Simulation summary

Cs₃YBr₆ (P2₁/c, No. 14) by DFT-r2SCAN → ΔHf -2.1 eV/atom
B₂C (P4/mmm, No. 123) by DFT-r2SCAN → ΔHf 0.2 eV/atom
La₂Ir₉Pb₃B₄ (P6/mmm, No. 191) by DFT-r2SCAN → ΔHf -0.4 eV/atom
LaCrS3 (Cmcm) by DFT-r2SCAN → ΔHf -1.8 eV/atom
vanadium monoxide (Pm3̄m, No. 221) by DFT-PBE → ΔHf -2.0 eV/atom; vs experiment: VO (Fm-3m): formation enthalpy -440 kJ/mol (298 K)
K₂BaWO₅ (P4/n, No. 85) by DFT-PBE → ΔHf -2.2 eV/atom
Ge₅Sb₂Te₅ (P3m1, No. 156) by r2SCAN+D4 → ΔHf 0.0 eV/atom
TKPP (P3̄1m, No. 162) by DFT-r2SCAN → ΔHf -2.4 eV/atom; vs experiment: K4P2O7 (phase not stated): formation enthalpy -3202 kJ/mol
Co₃MnF₁₂ (P1̄, No. 2) by r2SCAN+U → ΔHf -2.3 eV/atom
ordered NbI₃.₂₅Br₀.₇₅ (P1, No. 1) by r2SCAN+rVV10 → ΔHf -0.7 eV/atom
RbCu₃O₂ (P3̄m1, No. 164) by DFT-r2SCAN → ΔHf -0.8 eV/atom
SmLuO₃ (Pnma, No. 62) by DFT-PBE → ΔHf -3.4 eV/atom